DFT results

LiBS2O8 in C2
functional: HSE06
theoretical smallest direct gap: 9.03 eV